Computed values

At the HSE06 trap levels in a Markov noise model with charge-sheet steps level, F on a 3-fold site neighboring Y in a 2 nm HfO$_2$ film over a 1.15 nm SiO$_2$ interfacial layer with a +0.2 V dipole layer shows a log₁₀ of the random telegraph noise (RTN) in µV of 1.94.
At the r2SCAN+rVV10 level, antiperovskite InSc$_3$N (Pm$\bar{3}$m, no. 221) shows a density of 4.99 g cm⁻³, an energy relative to the most stable decomposition products of -115 meV atom⁻¹, a cohesive energy of 5.33 eV atom⁻¹ and a DOS at E$_F$ of 0.47 per eV per atom.